Computed values

r2SCAN+D4 run on CdI3 (Pmmn) finished: magnetization M = 0.00 μB/atom
r2SCAN+rVV10 run on Li4Mg2CS2 (No. 164) finished: magnetization M = 0.00 μB/atom
r2SCAN+rVV10 run on Na3SnSb3Te7 (R3) finished: magnetization M = 0.00 μB/atom
HSE06+D3 run on AgScP2Se6 (No. 163) finished: magnetization M = 0.00 μB/atom
r2SCAN run on RbOCN (No. 123) finished: magnetization M = 0.00 μB/atom
r2SCAN run on RbHTeO3 (No. 2) finished: magnetization M = 0.00 μB/atom
r2SCAN run on Li-Mg-Cd-In compound LiMgCdIn (No. 139) finished: magnetization M = 0.00 μB/atom
r2SCAN run on Dy4Ge3Se3S9 (No. 161) (remark: 4f moments left out) finished: magnetization M = 0.00 μB/atom
r2SCAN run on CuScTeS (No. 11) finished: magnetization M = 0.00 μB/atom
r2SCAN+rVV10 run on pyrite-type CdSe2 finished: magnetization M = 0.00 μB/atom
PBEsol run on La-Zn-Ga compound LaZn4Ga (No. 187) finished: magnetization M = 0.00 μB/atom
r2SCAN run on lutetium bismuth arsenide Lu2BiAs (No. 194) finished: magnetization M = 0.00 μB/atom
r2SCAN+D4 run on defect chalcopyrite CdGa2Se4 (I-4) finished: magnetization M = 0.00 μB/atom
r2SCAN+rVV10 run on PdZr2Se2S4 (P-3m1) finished: magnetization M = 0.00 μB/atom
HSE06 run on ZnAl2Se4 (Fd-3m) finished: magnetization M = 0.00 μB/atom
r2SCAN+rVV10 run on spinel ZnAl2S4 finished: magnetization M = 0.00 μB/atom
PBEsol run on Hf-Pb-Bi compound Hf6PbBi (No. 200) finished: magnetization M = 0.00 μB/atom
r2SCAN run on Th2SeS2 (No. 12) finished: magnetization M = 0.00 μB/atom
r2SCAN+D4 run on Ga6P5SCl (No. 31) finished: magnetization M = 0.00 μB/atom
r2SCAN run on Zr-Nb-Au compound Zr2NbAu (No. 131) finished: magnetization M = 0.00 μB/atom
r2SCAN run on Cs-Rh-Bi compound CsRh3Bi5 (No. 191) (remark: the magnetic order is undecided) finished: magnetization M = 0.05 μB/atom
r2SCAN run on Sr2Mg(BO3)2 (No. 12) finished: magnetization M = 0.00 μB/atom
PBE run on cesium indium arsenide CsIn2As2 (No. 139) finished: magnetization M = 0.00 μB/atom
r2SCAN run on cesium sulfide Cs2S2 (No. 71) finished: magnetization M = 0.00 μB/atom
r2SCAN+rVV10 run on strontium indium phosphide Sr3In2P4 (No. 58) finished: magnetization M = 0.00 μB/atom
r2SCAN run on pyrite-type PdSb2 finished: magnetization M = 0.00 μB/atom
r2SCAN+rVV10 run on tin fluoride SnF2 (No. 127) finished: magnetization M = 0.00 μB/atom
r2SCAN+rVV10 run on PbBr2Cl2 (No. 12) finished: magnetization M = 0.00 μB/atom
r2SCAN run on strontium hafnium titanium oxide Sr2HfTiO6 (No. 14) finished: magnetization M = 0.00 μB/atom
r2SCAN+rVV10 run on K-Mg-Bi compound KMgBi (No. 129) finished: magnetization M = 0.00 μB/atom
r2SCAN+U run on zinc chromium fluoride ZnCrF6 (No. 148) finished: magnetization M = 0.25 μB/atom
r2SCAN+rVV10 run on lanthanum bismuth niobium oxide LaBiNb2O8 (No. 5) finished: magnetization M = 0.00 μB/atom